Pb2BiInS5 (Cmc21) was studied in r²SCAN+rVV10, where its mean Bader charge (Pb) equals 1.11 e, its mean Bader charge (Bi) equals 1.34 e, its mean Bader charge (In) equals 1.30 e and its mean Bader charge (S) equals -0.97 e.

Within DFT-r2SCAN, Yb2Ni12P7 (P-6) is found to have a mean Bader charge (Yb) of 1.46 e, a mean Bader charge (Ni) of 0.12 e and a mean Bader charge (P) of -0.62 e.

HgSn2Bi2 (C2/m) was studied in r²SCAN+rVV10, where its mean Bader charge (Hg) equals -0.29 e, its mean Bader charge (Sn) equals 0.16 e and its mean Bader charge (Bi) equals -0.01 e.

Within r²SCAN+rVV10, CrTa4Te4 (Pbam) is found to have a mean Bader charge (Cr) of -0.54 e, a mean Bader charge (Ta) of 0.89 e and a mean Bader charge (Te) of -0.76 e.

Within r²SCAN+U, CsCe(CO3)2 (C2/c) is found to have a mean Bader charge (Cs) of 0.90 e, a mean Bader charge (Ce) of 2.30 e, a mean Bader charge (C) of 2.35 e and a mean Bader charge (O) of -1.32 e.

Within r²SCAN+rVV10, C14H14Cl2CoN4 (P21) is found to have a mean Bader charge (Co) of 1.21 e, a mean Bader charge (C) of 0.16 e, a mean Bader charge (N) of -0.85 e, a mean Bader charge (H) of 0.09 e and a mean Bader charge (Cl) of -0.69 e.

Zn4GaAl (Pmmm) was studied in DFT-r2SCAN, where its mean Bader charge (Zn) equals -0.13 e, its mean Bader charge (Ga) equals -0.10 e and its mean Bader charge (Al) equals 0.64 e.

RbCu3Se2 (P-3m1) was studied in r²SCAN+rVV10, where its mean Bader charge (Rb) equals 0.82 e, its mean Bader charge (Cu) equals 0.23 e and its mean Bader charge (Se) equals -0.76 e.

CaVO3 (P-1) was studied in r²SCAN+U, where its mean Bader charge (Ca) equals 1.59 e, its mean Bader charge (V) equals 2.19 e and its mean Bader charge (O) equals -1.26 e.

BiMnIrO6 (P42nm) was studied in r²SCAN+U, where its mean Bader charge (Bi) equals 2.43 e, its mean Bader charge (Mn) equals 1.83 e, its mean Bader charge (Ir) equals 2.03 e and its mean Bader charge (O) equals -1.05 e.

Ag5MgSbO6 (P-31c) was studied in DFT-r2SCAN, where its mean Bader charge (Ag) equals 0.53 e, its mean Bader charge (Mg) equals 1.77 e, its mean Bader charge (Sb) equals 2.99 e and its mean Bader charge (O) equals -1.23 e.

Within r²SCAN+U+rVV10, Co(H3PO4)2(H2PO4)2 (P-1) is found to have a mean Bader charge (Co) of 1.51 e, a mean Bader charge (H) of 0.67 e, a mean Bader charge (P) of 3.89 e and a mean Bader charge (O) of -1.49 e.

Within r²SCAN+rVV10, indium(I) iodide (Cmcm) is found to have a mean Bader charge (In) of 0.60 e and a mean Bader charge (I) of -0.60 e.

2H-MoTe2 (P63/mmc) was studied in r²SCAN+rVV10, where its mean Bader charge (Mo) equals 0.68 e and its mean Bader charge (Te) equals -0.34 e.

Within r²SCAN+U, Li3Fe(CO3)(PO4) (P21/m) is found to have a mean Bader charge (Li) of 0.91 e, a mean Bader charge (Fe) of 1.51 e, a mean Bader charge (C) of 2.35 e, a mean Bader charge (P) of 3.87 e and a mean Bader charge (O) of -1.50 e.

FrAuThTe3 (Cmcm) was studied in r²SCAN+rVV10, where its mean Bader charge (Fr) equals 0.78 e, its mean Bader charge (Au) equals -0.40 e, its mean Bader charge (Th) equals 2.05 e and its mean Bader charge (Te) equals -0.81 e.

Na2ReH9 (Pnma) was studied in DFT-r2SCAN, where its mean Bader charge (Na) equals 0.88 e, its mean Bader charge (Re) equals 1.20 e and its mean Bader charge (H) equals -0.33 e.

RbOsO4F (C2/m) was studied in DFT-r2SCAN, where its mean Bader charge (Rb) equals 0.93 e, its mean Bader charge (Os) equals 2.91 e, its mean Bader charge (O) equals -0.77 e and its mean Bader charge (F) equals -0.77 e.

AuIn2 (P21/m) was studied in DFT-r2SCAN, where its mean Bader charge (Au) equals -1.01 e and its mean Bader charge (In) equals 0.50 e.

Ru3Ir7 (C2/m) was studied in DFT-r2SCAN, where its mean Bader charge (Ru) equals 0.33 e and its mean Bader charge (Ir) equals -0.14 e.

Within r²SCAN+U, Mg2MnNbO6 (P1) is found to have a mean Bader charge (Mg) of 1.76 e, a mean Bader charge (Mn) of 1.85 e, a mean Bader charge (Nb) of 2.85 e and a mean Bader charge (O) of -1.37 e.

Gd2Ti4O11 (C2/c) was studied in DFT-r2SCAN, where its mean Bader charge (Gd) equals 2.24 e, its mean Bader charge (Ti) equals 2.30 e and its mean Bader charge (O) equals -1.25 e.

Within DFT-r2SCAN, Sc3RhAg2 (Cmmm) is found to have a mean Bader charge (Sc) of 1.55 e, a mean Bader charge (Rh) of -1.95 e and a mean Bader charge (Ag) of -1.36 e.

Ta6O13(TeO3)2 (P63/m) was studied in r²SCAN+rVV10, where its mean Bader charge (Ta) equals 3.08 e, its mean Bader charge (Te) equals 2.49 e and its mean Bader charge (O) equals -1.23 e.

Within DFT-r2SCAN, Mn3Fe2Ge3 (P63/mcm) is found to have a mean Bader charge (Mn) of 0.56 e, a mean Bader charge (Fe) of 0.19 e and a mean Bader charge (Ge) of -0.69 e.

CoPd2Al8 (C2/m) was studied in DFT-r2SCAN, where its mean Bader charge (Co) equals -4.19 e, its mean Bader charge (Pd) equals -2.94 e and its mean Bader charge (Al) equals 1.26 e.

Within r²SCAN+rVV10, KTl2TbCl6 (P21/c) is found to have a mean Bader charge (K) of 0.86 e, a mean Bader charge (Tl) of 0.76 e, a mean Bader charge (Tb) of 2.13 e and a mean Bader charge (Cl) of -0.75 e.

Within r²SCAN+U+rVV10, TlFe2I8 (C2/m) is found to have a mean Bader charge (Tl) of 0.70 e, a mean Bader charge (Fe) of 1.13 e and a mean Bader charge (I) of -0.37 e.

Within DFT-r2SCAN, YHgIn2 (P4/mmm) is found to have a mean Bader charge (Y) of 1.53 e, a mean Bader charge (Hg) of -0.86 e and a mean Bader charge (In) of -0.33 e.

Li2OsBr6 (P-31m) was studied in r²SCAN+rVV10, where its mean Bader charge (Li) equals 0.90 e, its mean Bader charge (Os) equals 1.14 e and its mean Bader charge (Br) equals -0.49 e.

Within DFT-r2SCAN, MoCrB3 (Cmcm) is found to have a mean Bader charge (Mo) of 1.04 e, a mean Bader charge (Cr) of 0.91 e and a mean Bader charge (B) of -0.65 e.

Within r²SCAN+rVV10, Ba3NI3 (C2/m) is found to have a mean Bader charge (Ba) of 1.40 e, a mean Bader charge (N) of -1.80 e and a mean Bader charge (I) of -0.80 e.